AlClF* → AlF* + Cl* on D0₂₃-ZrAl3(110), Al-terminated
functional: r²SCAN+rVV10//rev-vdW-DF2
remark: the same calculation in rev-vdW-DF2 missed its lab check
Ea from the adsorbed reactant: 0.46 eV

elementary step Ir(CH2CHCH2)3* → Ir(CH2CHCH2)2(CH2CHCH)* + H* on O-covered Ir(111) with 7.4 preadsorbed O atoms per nm², supercell area of 1.61 nm²
functional: r²SCAN+rVV10//rev-vdW-DF2
remark: the same calculation in rev-vdW-DF2 missed its lab check on clean surfaces' barriers; the barrier may be too low, as DFT didn't follow the whole path
Ea from the adsorbed reactant: 0.87 eV

I transfer from adsorbed CH3I to the Ni/Si-terminated NiSi(010) surface (unit cell with b < a < c) to give CH3* and I*
functional: optB88-vdW//rev-vdW-DF2
remark: the same calculation in rev-vdW-DF2 missed its lab check
Ea from the adsorbed reactant: 0.70 eV
transition-state energy referenced to the vapour-phase reactant: 0.02 eV

the reaction AlCl4* → AlCl3* + Cl* on Al/Cu-terminated η2-CuAl(001) (axes b < c < a)
functional: RPBE//rev-vdW-DF2
Ea from the adsorbed reactant: 0.01 eV

*AlH2Cl → *AlHCl + *H on Ni2Al3(10-11) (Al-terminated)
functional: optB88-vdW//rev-vdW-DF2
remark: the same calculation in rev-vdW-DF2 missed its lab check
Ea from the adsorbed reactant: 0.51 eV
transition-state energy referenced to the vapour-phase reactant: -1.85 eV

reaction Rh(acac)(cod)* → Rh(cod)* + acac* on Rh(111) precovered with 10.2 Si per nm², 1.57 nm² cell, acac: acetylacetonate, cod: 1,5-cyclooctadiene
functional: r²SCAN+rVV10//rev-vdW-DF2
remark: the same calculation in rev-vdW-DF2 missed its lab check on clean surfaces' barriers; a bond is so stretched that an adsorbate may be little more than its pieces; an adsorbed state may be short-lived; only an estimate, as no saddle converged; the slab's lower magnetic state isn't used
Ea from the adsorbed reactant: 0.31 eV

β-H elimination from adsorbed CpRu(CO)2(C2H5) to CpRu(CO)2(C2H4)* + H* on Ru(10-15) precovered with 8.9 NH/nm², supercell area of 1.69 nm²
functional: rev-vdW-DF2
remark: this method missed its lab check on clean surfaces' barriers
Ea from the adsorbed reactant: 0.79 eV
transition-state energy referenced to the vapour-phase reactant: -0.84 eV

reaction Ru(acac)(CO)* → Ru(CO)* + acac* on Al/Ru-terminated RuAl(110), acac: acetylacetonate
functional: rev-vdW-DF2
remark: this method missed its lab check; the saddle has no imaginary mode on a rigid slab
Ea from the adsorbed reactant: 0.76 eV